Computed values

LaYLu2O6 in Pm, +2% uniaxial strain along [100] / r²SCAN / hole conductivity effective mass (directional harmonic mean) 1.156 m_e / elastic strain energy 1.914 meV per atom / uniaxial stress (tension positive) 2.560 GPa
ZrSi4C5 in I-4 / GGA-PBE / hole conductivity effective mass (directional harmonic mean) 1.318 m_e
AuS in Fm-3m / MACE-MPA-0 (machine-learned potential) / volume 18 Å³/atom
ordered ScGa0.5Al0.5O3 in P-6m2, under 12 GPa pressure / GLLB-SC / calculated bandgap 6.5 eV
In9Ga3Se6TeS5 in P31m, biaxially strained by -2% in the (0001) plane / PET-OMAD-S+D3(BJ) (machine-learned potential) / volume 25 Å³/atom
SiO2 in I4/mmm, +1.5% equibiaxial strain in (001), other strain components zero / HSE06@PBE / calculated bandgap 7.1 eV [measured: unstrained SiO2 (phase not stated): band gap = 9.0 eV (300 K)]
Zn5S3Se2 in R3m, -2% uniaxial strain along [1-100] / PET-MAD-S 1.6 (machine-learned potential) / volume 21 Å³/atom
TiNbO4 in P-4m2, under 1.5 GPa pressure / optB88-vdW / mean density of states in a window of roughly ±0.2 eV centred on E_F 0.712 states/eV per atom / degree of spin polarisation around E_F 84.25 % / highest spin moment of any atom 0.482 Bohr magnetons